DD-RSH-CAM with spin-orbit coupling run on Cd6Zn(SH)S6Cl [Pmn21] finished: computed excess of the least direct gap over the band gap by DD-RSH-CAM = 0.00 eV
DFT-r2SCAN run on Sc3Ni2Si3 [Cmcm], (010) surface, no spin finished: surface energy = 1.31 J/m²
DFT-r2SCAN run on monoclinic LiMn5N6 [C2/m] finished: shear modulus = 130 GPa, Young's modulus = 323 GPa
DFT-HSE06 run on monoclinic Si17O6N14 [P21] finished: computed least direct gap = 2.83 eV
HSEsol run on monoclinic Na20Ag3BiGe8Se28 [P2] finished: computed band gap with spin-orbit coupling = 1.23 eV, density = 4.14 g/cm³, energy above competing phases = 31 meV/atom
HSE06+TS (on r²SCAN+D4's structures) run on NbTeI [C2/m], scheme: MBD-FI, parts: layers finished: exfoliation energy in HSE06+TS = 23.6 meV/Å²
r²SCAN+rVV10 run on orthorhombic GeI2 [Fddd] finished: bulk modulus = 20 GPa
r²SCAN+rVV10 run on monoclinic LaAuI2 [C2/m] finished: shear modulus = 11 GPa, Young's modulus = 28 GPa